| Formula | Symmetry | System | Method | Remark | Result |
|---|---|---|---|---|---|
| NaAgCuF4 | Pc | - | DFT-LDA | - | lattice constant a 3.193 Å; lattice constant b 9.480 Å; lattice constant c 5.545 Å; density 5.352 g/cm³; mean distance to the nearest neighbour 1.995 Å; β of the conventional cell 91.34 ° |
| GaAl5P3As3 | P3m1 | biaxial ε_∥ = -2%, (0001) plane | GFN1-xTB (tight binding) | - | energy relative to the unstrained cell 8.238 meV/atom; mean in-plane stress, positive in tension -3.138 GPa |
| NiWMo2 | Cmm2 | -0.8% uniaxial strain along [100] | EAM (force field) | doubtful: it relaxed to a cell whose proportions differ from the given one's by over 8% | volume 14.9 Å³/atom |
| Na2PtO2 | Immm | +2.4% biaxial strain in the (001) plane | GGA-PBE | doubtful | hole mass (harmonic mean over directions) 2.359 m_e |
| RhPt | R-3m | biaxial ε_∥ = -0.8%, (0001) plane | r2SCAN meta-GGA | - | density of states within about 0.2 eV of the Fermi level 1.632 states/eV per atom; mean Fermi velocity 4.385 10⁵ m/s; energy relative to the unstrained cell 2.806 meV/atom; mean in-plane stress, positive in tension -3.703 GPa |
| MgZnO2 | P3m1 | -1% [0001] uniaxial strain | GGA-PBE | - | mean transverse strain 0.310 % |
| GaIn4P4As | R3m | - | SevenNet-0 (machine-learned potential) | - | bulk modulus 53 GPa |
| GeSi11 | C2 | - | GFN1-xTB (tight binding) | - | calculated smallest direct gap 0.510 eV |
| TlBiSe2 | R-3m | +2.4% biaxial strain in (0001), no Poisson relaxation | PET-OMAD-S (machine-learned potential) | - | energy relative to the unstrained cell 8.711 meV/atom; mean in-plane stress, positive in tension 1.919 GPa |
| ZrTi3NbN5 | I4mm | - | GGA-PBE | - | volume 10.4 Å³/atom |
| Ba2TiSnO6 | P4/mmm | +2% [001] uniaxial strain | GGA-PBEsol | - | volume 13.4 Å³/atom |
| Zn6S3Se2Te | P3m1 | - | PET-MAD-S 1.6 (machine-learned potential) | without LO-TO splitting | highest zone-center phonon frequency 330 cm-1 |